First-principles data

| Crystal | Space group | Case | Method | Remark | Result | experiment |
|---|---|---|---|---|---|---|
| TiMoSi2C4 | #156 | external pressure of 16 GPa | HSE | - | density of states within about 0.2 eV of the Fermi energy 0.133 states/eV per atom | - |
| ZnInAlSeS3 | #1 | - | GGA-PBEsol | - | theoretical electronic band gap 1.9 eV | - |
| SrSiAs2 | #122 | - | TM | doubtful | CBM effective mass 0.40 m₀ | - |
| AgNi2Co3 intermetallic | #123 | - | r²SCAN | - | ΔEf 0.2 eV atom⁻¹ | - |
| Ti4As4Te3Se | #5 | - | GGA-PBEsol | doubtful: it relaxed to a cell whose proportions differ from the given one's by over 8% | polycrystalline longitudinal elastic wave velocity vl 5.394 km/s; aggregate shear-wave velocity VS 3.309 km/s; Debye characteristic temperature from elastic data 407.4 K | - |
| FeGa2Al6 | P-62m | - | r²SCAN+SOC | - | density of states within about 0.2 eV of the Fermi energy 0.258 states/eV per atom; maximum site-projected spin moment 0.731 μB; maximum absolute local orbital moment 0.005 μB | - |
| ordered Ti0.5Zr0.5Zn | #225 | - | MACE-MPA-0 (machine-learned potential) | - | softest optical mode frequency at q = 0 (negative if unstable) 129.8 cm-1 | - |
| barium calcium germanide (Ba2Ca3Ge) | #166 | - | HSE | - | average volume per atom 41 Å³/atom | - |
| Hf3Ru2Cu intermetallic | #123 | - | r²SCAN | - | average volume per atom 17 Å³/atom | - |
| tantalum titanium aluminum boride (TaTi2AlB8) | #191 | - | HSE | - | theoretical electronic band gap 0.0 eV | - |
| Co5Pt intermetallic | #65 | - | r²SCAN | - | average volume per atom 12 Å³/atom | - |
| BaPtInSn2 intermetallic | #44 | +0.8% isotropic strain within the (001) plane | GGA-PBEsol | - | average volume per atom 27 Å³/atom | - |
| zirconium nitride (Zr3N2) | #166 | - | HISS | - | average volume per atom 14 Å³/atom | - |
| Ti3Co2Cu intermetallic | #123 | - | r²SCAN+SOC | - | theoretical electronic band gap 0.0 eV | - |
| SrGe2 | R-3m | - | r²SCAN | doubtful | ab-plane electron-phonon resistivity at 300 K 70.11 μΩ·cm; e-ph resistivity at 300 K (I ∥ c) 34.09 μΩ·cm; total EPC strength λ 0.097; electron MFP at 300 K 19.20 nm | - |
| calcium tantalum oxide (CaTa2O6) | #123 | - | r²SCAN | - | theoretical electronic band gap 2.6 eV | CaTa2O6 (phase not stated): band gap = 4.0 eV |